Simulation summary

Formula & System & Functional & Iron–chlorine bond length [Å] & Minimum Fe–O(H2O) bond distance [Å] & Longest Fe–O(H2O) bond [Å] \\
\hline
[FeCl(H₂O)₅]⁺ dissolved in water & octahedral coordination, spin multiplicity 5 & B3LYP-D4/C-PCM with no outer waters & 2.354 & 2.181 & 2.215 \\